DFT results

orthorhombic AlGaInP$_{3}$ [Imm2] | PW91 (remark: doubtful) | electron effective mass 0.16 m_0